V2PdAuS4 in P312
functional: GGA-PBEsol
atomic volume: 15.8 Å³/atom